Computed values

the gas-phase dissociative electron attachment e⁻ + V(OiPr) → V + OiPr⁻ by CCSD(T)//ωB97X-D3(BJ) (remark: not checked against measurements; a ground state's spin is unsure) -> 0 K thermochemical limit for the reaction 2.17 eV
the gas-phase dissociative ionization e⁻ + PMe2(OtBu) → PMe(OtBu)⁺ + CH3 + 2 e⁻ by B2GP-PLYP-D3(BJ)//ωB97X-D3(BJ) (remark: not checked against measurements) -> 0 K thermochemical limit for the reaction 9.67 eV
the gas-phase dissociative electron attachment e⁻ + SiH2(NMe3) → SiH2⁻ + NMe3 by r²SCAN-D4//ωB97X-D3(BJ) (remark: not checked against measurements) -> 0 K thermochemical limit for the reaction 0.11 eV
dissociative electron capture by gaseous TiBr3 to give TiBr2 + Br⁻ by B2GP-PLYP-D3(BJ)//ωB97X-D3(BJ) (remark: not checked against measurements) -> 0 K thermochemical limit for the reaction 0.58 eV
the gas-phase dissociative ionization e⁻ + TaCl4(OH) → TaCl3(OH) + Cl⁺ + 2 e⁻ by ωB97M-V//ωB97X-D3(BJ) (remark: not checked against measurements) -> 0 K thermochemical limit for the reaction 16.73 eV
the gas-phase dissociative ionization e⁻ + ZnEt(NEtMe) → ZnEt⁺ + NEtMe + 2 e⁻ by B2GP-PLYP-D3(BJ)//ωB97X-D3(BJ) (remark: not checked against measurements) -> 0 K thermochemical limit for the reaction 9.90 eV
gas-phase dissociative electron attachment e⁻ + Mo(O)EtCl → MoOCl⁻ + C2H5 by PBE0-D3(BJ)//ωB97X-D3(BJ) (remark: not checked against measurements; a ground state's spin is unsure) -> 0 K thermochemical limit for the reaction 1.20 eV
the gas-phase dissociative ionization e⁻ + EtOH → OEt + H⁺ + 2 e⁻, parent molecule: ethanol by CCSD(T)//ωB97X-D3(BJ) (remark: a structure keeps a stray imaginary mode) -> 0 K thermochemical limit for the reaction 18.03 eV
gas-phase DEA channel HfF4(AsH3) + e⁻ → HfF4⁻ + AsH3 by ωB97M-V//ωB97X-D3(BJ) (remark: not checked against measurements) -> 0 K thermochemical limit for the reaction -0.07 eV
gas-phase DEA channel AlH2(OH2) + e⁻ → AlH2⁻ + H2O by ωB97M-V//ωB97X-D3(BJ) (remark: not checked against measurements) -> 0 K thermochemical limit for the reaction -0.52 eV
the gas-phase ion-pair formation e⁻ + InMe2(OtBu) → InMe(OtBu)⁺ + CH3⁻ + e⁻ by B2GP-PLYP-D3(BJ)//ωB97X-D3(BJ) (remark: not checked against measurements) -> 0 K thermochemical limit for the reaction 8.86 eV
gas-phase dissociative ionization e⁻ + GeF4(OMe2) → GeF4 + Me2O⁺ + 2 e⁻ by PBE0-D3(BJ)//ωB97X-D3(BJ) (remark: not checked against measurements) -> 0 K thermochemical limit for the reaction 9.99 eV
gas-phase electron-impact dissociative ionization Ta(SH)2 + e⁻ → SH⁺ + Ta(SH) + 2e⁻ by r²SCAN-D4//ωB97X-D3(BJ) (remark: not checked against measurements; a ground state's spin is unsure) -> 0 K thermochemical limit for the reaction 14.39 eV
dissociative electron attachment to gas-phase SiHFBrI yielding SiHFI⁻ + Br by B2GP-PLYP-D3(BJ)//ωB97X-D3(BJ) (remark: not checked against measurements) -> 0 K thermochemical limit for the reaction 1.66 eV
F⁻ formation from gaseous TiHF3 by electron-induced ion-pair dissociation, leaving TiHF2⁺ by ωB97M-V//ωB97X-D3(BJ) (remark: not checked against measurements) -> 0 K thermochemical limit for the reaction 11.53 eV
electron-induced dipolar dissociation of gaseous GeH3(NH2) into GeH3⁺ and NH2⁻ by r²SCAN-D4//ωB97X-D3(BJ) (remark: not checked against measurements) -> 0 K thermochemical limit for the reaction 10.93 eV
gas-phase DEA channel Mo(NH2)4 + e⁻ → Mo(NH2)3⁻ + NH2 by CCSD(T)//ωB97X-D3(BJ) (remark: not checked against measurements; spin-contaminated) -> 0 K thermochemical limit for the reaction 2.62 eV
the gas-phase dissociative electron attachment e⁻ + GeMeI → GeMe + I⁻ by ωB97M-V//ωB97X-D3(BJ) (remark: not checked against measurements) -> 0 K thermochemical limit for the reaction -0.13 eV
dissociative electron attachment to gas-phase CoOBr yielding CoBr⁻ + O by B2GP-PLYP-D3(BJ)//ωB97X-D3(BJ) (remark: not checked against measurements; a ground state's spin is unsure) -> 0 K thermochemical limit for the reaction 3.07 eV
gas-phase dissociative electron attachment e⁻ + InMe2(NHtBu) → InMe2⁻ + NHtBu by B2GP-PLYP-D3(BJ)//ωB97X-D3(BJ) (remark: not checked against measurements) -> 0 K thermochemical limit for the reaction 1.81 eV
gas-phase ion-pair formation e⁻ + Ge(NMe2) → Ge⁺ + NMe2⁻ + e⁻ by r²SCAN-D4//ωB97X-D3(BJ) (remark: not checked against measurements) -> 0 K thermochemical limit for the reaction 10.68 eV
the gas-phase ion-pair formation e⁻ + Ni(dmamp) → Ni⁻ + dmamp⁺ (rearranged) + e⁻, dmamp: 1-dimethylamino-2-methyl-2-propoxo by PBE0-D3(BJ)//ωB97X-D3(BJ) (remark: not checked against measurements; the double hybrid and the other functionals disagree) -> 0 K thermochemical limit for the reaction 7.26 eV
gas-phase dissociative electron attachment e⁻ + SnH3(OiPr) → SnH3⁻ + OiPr by B2GP-PLYP-D3(BJ)//ωB97X-D3(BJ) (remark: not checked against measurements) -> 0 K thermochemical limit for the reaction 1.58 eV
gas-phase ion-pair formation e⁻ + SnH2Me → SnH2⁺ (as loosely held pieces) + CH3⁻ + e⁻ by r²SCAN-D4//ωB97X-D3(BJ) (remark: not checked against measurements) -> 0 K thermochemical limit for the reaction 9.64 eV